| Formula | Symmetry | Case | Theory | Specific surface energy [J/m^2] |
|---|---|---|---|---|
| epsilon-NbN | P63/mmc | (10-11) surface | r2SCAN | 1.5 |
| Sc₂LaO₄ | Cmcm | (110) surface | r2SCAN+rVV10 | 1.5 |